DFT results

CuNi8 (space group I4/mmm), (110) slab, 15.6 Å film
functional: PET-OMat-S (machine-learned potential)
surface formation energy: 2.47 J m-2

strontium polonide (space group Fm-3m), (001) slab, 13.5 Å film
functional: r2SCAN+SOC
surface formation energy: 0.30 J m-2

Ag4Cu (space group I4/m), (101) surface, 10.0 Å film
functional: r2SCAN+SOC
remark: doubtful: it includes the strain energy of another functional's geometry
surface formation energy: 1.19 J m-2

Sn2Ta (space group P6422), (0001) slab, 12.3 Å film
functional: r²SCAN
surface formation energy: 1.30 J m-2

RuZnO4 (space group P2/c), (001) surface, 5.0 Å film
functional: LDA
remark: doubtful: it includes the strain energy of another functional's geometry
surface formation energy: 1.23 J m-2

AgPd2Sc2 (space group P4/mbm), (100) slab, 14.7 Å film
functional: GGA-PBEsol
surface formation energy: 1.56 J m-2

MgCdO2 (space group Pmmn), (010) surface, 9.0 Å film
functional: r²SCAN
surface formation energy: 0.80 J m-2

C40 vanadium disilicide (space group P6422), (11-20) slab, 5.3 Å film
functional: GGA-PBEsol
surface formation energy: 2.50 J m-2

HfIn2 (space group Cmmm), (010) surface, 20.2 Å film
functional: r²SCAN
surface formation energy: 1.19 J m-2

In2MgRh3 (space group Cmmm), (010) slab, 13.4 Å film
functional: GGA-PBEsol
surface formation energy: 1.66 J m-2

Co2Cu5 (space group I4/mmm), (110) surface, 8.8 Å film
functional: MEAM (force field)
surface formation energy: 1.56 J m-2

Al4IrNi2Rh (space group P4/mmm), (110) slab, 4.1 Å film
functional: r²SCAN
surface formation energy: 1.96 J m-2